Computed values

r2SCAN gives RbErP2O7 in P21/c (remark: 4f levels left out) a first-order pressure coefficient of the electronic gap of 101 meV/GPa, a calculated derivative of the band gap with respect to ln V of -3.57 eV, a calculated rate of change of the minimum vertical gap with the natural logarithm of volume of -5.17 eV and a bulk modulus of 35.3 GPa.

r2SCAN predicts that tetragonal Cd4Rh3Li in I4/mmm has a free-carrier plasma frequency of 4.80 eV, a root-mean-square Fermi velocity of 6.51 ×10⁵ m/s, a ρ·λ of 14.8 ×10⁻¹⁶ Ω m², a lowest Drude plasma frequency of 4.45 eV, a highest plasma frequency ω_p in any direction of 4.96 eV and a resistivity–mean free path product along the best axis of 13.8 ×10⁻¹⁶ Ω m².

r2SCAN gives YPd2Ge2 in I4/mmm a reflectance at a wavelength of 450 nm of 39 %, a reflectance at a wavelength of 550 nm of 43 %, a reflectance at a wavelength of 633 nm of 55 % and a reflectance at a wavelength of 650 nm of 56 %.

r2SCAN shifted to the HSE06 gap gives KAg2GeF8 in P-1 an optical absorption edge at 10 μm⁻¹ (direct transitions only) of 1.39 eV and an ideal PCE at 0.5 μm absorber thickness (direct transitions only) of 23.2 %.

r2SCAN predicts that orthorhombic Ru10Nb3Y3B4 in Amm2 has a free-carrier plasma frequency of 3.25 eV, a root-mean-square Fermi velocity of 3.36 ×10⁵ m/s, a ρ·λ of 17.2 ×10⁻¹⁶ Ω m², a lowest Drude plasma frequency of 2.74 eV, a highest plasma frequency ω_p in any direction of 3.92 eV and a resistivity–mean free path product along the best axis of 11.4 ×10⁻¹⁶ Ω m².

r2SCAN gives CuAg2Zn in P4mm a magnitude of C_Q(Zn) of 0.727 MHz and a highest Zn NQR frequency of 0.218 MHz.

r2SCAN+rVV10 gives monoclinic C9H19ClN2O2S2Si in Pc a hull distance of 190 meV per atom, a cohesive energy E_c of 4.27 eV atom⁻¹ and a mass density of 1.47 g/cm³.

r2SCAN gives monoclinic AlGa2Ba2 in C2/m (remark: metallic, and in good metals electrons carry most of the heat) a K/G of 1.64, a longitudinal sound velocity v_L of 3.36 km s⁻¹, a sound velocity v_T (shear mode) of 1.95 km s⁻¹, a v_m of 2.16 km s⁻¹, a Debye temperature θ_D of 208 K and an amorphous limit of the lattice thermal conductivity of 0.42 W m-1 K-1.